Compound  Symmetry  System  Theory  Remark  d(Cu–Cu) (most elongated Cu–Cu bond, tensile strain ε = 27.5%) [Å]  d(Cu–Cu) (most elongated Cu–Cu bond, tensile strain ε = 30%) [Å]
copper (Cu)  Fm-3m, No. 225  relaxed [111] tensile loading at a fixed hydrostatic pressure of 8 GPa, with the pressurized crystal as the stress and strain reference  r²SCAN  past the first instability in r2SCAN  2.939  2.983